Calculated properties

When Mo substituting for Ni at the Σ11 (113)[1-10] symmetric tilt grain boundary in fluorite NiSi2 (substituting on the most open Ni site, one solute atom per 0.72 nm²) is calculated with DFT-r2SCAN (remark: not checked against measurements), the solute binding energy relative to a substitutional site in bulk NiSi$_2$, negative if bound is -0.71 eV.